Calculated properties

With ωB97M-V//ωB97X-D3(BJ), we obtain for gaseous SnMe3(NiPr2) (name: (diisopropylamido)trimethyltin) a N 2p character of the vertically ionized orbital of 73 %, a C 2p character of the vertically ionized orbital of 18 %, a C 2s character of the vertically ionized orbital of 4 % and a r_rms of the orbital vacated on vertical ionisation of 1.7 angstrom.